Calculated properties

[DFT (PBEsol)] In3PAs2 [Pmm2], (001) in-plane biaxial strain of +1%: min. optical phonon freq. at Γ (imag. as negative) = 41.29 cm⁻¹
[rev-vdW-DF2] RuBi2 [Pnnm]: min. optical phonon freq. at Γ (imag. as negative) = 59.56 cm⁻¹
[SevenNet-l3i5 (machine-learned potential)] barium indium niobate (Ba2InNbO6) [P4/mmm]: min. optical phonon freq. at Γ (imag. as negative) = -220.8 cm⁻¹
[DFT (PBEsol)] lanthanum aluminium oxide (LaAlO3) [P3m1]: min. optical phonon freq. at Γ (imag. as negative) = 109.5 cm⁻¹
[DFT (PBEsol)] titanium orthosilicate (TiSiO4) [F-43m], at p = 6 GPa: min. optical phonon freq. at Γ (imag. as negative) = -135.2 cm⁻¹, average high-frequency dielectric constant = 2.569, polarization-averaged long-wavelength refractive index = 1.603, birefringence (ne − no) = 0.000
[PW91] Cd2AsCl [P3m1], -1% uniaxial strain along [0001]: min. optical phonon freq. at Γ (imag. as negative) = 28.63 cm⁻¹
[DFT (PBEsol)] CaZnO2 [C2/m]: min. optical phonon freq. at Γ (imag. as negative) = -93.37 cm⁻¹, average high-frequency dielectric constant = 4.507, polarization-averaged long-wavelength refractive index = 2.123
[rev-vdW-DF2] h-BN [P63/mmc], +2.25% shear strain between [1-100] and [11-20]: min. optical phonon freq. at Γ (imag. as negative) = 34.57 cm⁻¹
[DFT (PBEsol)] ordered Mg0.75Zn0.25O [Cmmm], (001) in-plane biaxial strain of -3%: min. optical phonon freq. at Γ (imag. as negative) = 166.6 cm⁻¹
[SevenNet-l3i5 (machine-learned potential)] Ti3Co3GeSi2 [P-62m]: min. optical phonon freq. at Γ (imag. as negative) = 105.6 cm⁻¹
[rev-vdW-DF2] B2NAs [P-6m2]: min. optical phonon freq. at Γ (imag. as negative) = -273.9 cm⁻¹
[DFT (PBEsol)] Al2CS [R3m], +0.5% strain applied along the [1-100] axis: min. optical phonon freq. at Γ (imag. as negative) = 142.7 cm⁻¹
[rev-vdW-DF2] ordered AlTe0.5Se0.5 [P6_3mc]: min. optical phonon freq. at Γ (imag. as negative) = 19.01 cm⁻¹
[PET-MAD-S 1.6 (machine-learned potential)] In8N5Sb3 [Pm]: min. optical phonon freq. at Γ (imag. as negative) = 38.68 cm⁻¹
[r2SCAN meta-GGA] HfZrN2 [P4/mmm], -0.8% biaxial strain in the (001) plane: min. optical phonon freq. at Γ (imag. as negative) = 178.3 cm⁻¹
[DFT-LDA] trisodium arsenide (Na3As) [P6_3/mmc]: min. optical phonon freq. at Γ (imag. as negative) = 62.29 cm⁻¹